| Compound | Case | Functional | Remark | Result |
|---|---|---|---|---|
| zero-bias MIM junction of FE Hf<sub>0.5</sub>Zr<sub>0.5</sub>O<sub>2</sub>(111) (Pca2_1) with Ru(0001) on both sides | 6 cation planes thick, ordered alloy, hcp Ru strained to fit the film, abrupt single-domain model, polarization counted from cubic fluorite, with Mg in place of all the outermost cations and 1 O removed for each outermost cation at its top interface, at the bottom electrode | LDA on r2SCAN+rVV10 geometries | the same calculation in r2SCAN+rVV10 missed its lab check; includes any change in the interface's bonding | Φ<sub>n</sub>(P away from electrode) − Φ<sub>n</sub>(P toward electrode) -0.22 eV |
| amorphous indium-gallium oxide (1:5 In:Ga) | Ga atom (bonded to 4 O at 1.79 to 1.88 Å), defect-free, melt-quenched sample 3 | LAK on r2SCAN geometries | such values missed their lab check; a learned potential made the glass | nuclear quadrupole coupling constant C_Q of ⁷¹Ga -13.1 MHz |